Compound & Symmetry & Theory & Remark & Mixing energy relative to BiSCl and BiSeCl in the Pnma structure [meV per atom] \\
\hline
Bi4Cl4SSe3 & Pm & MACE-MPA-0+D3(BJ) (machine-learned potential) & doubtful: the cell and its end members may not have kept one structure & 4.532 \\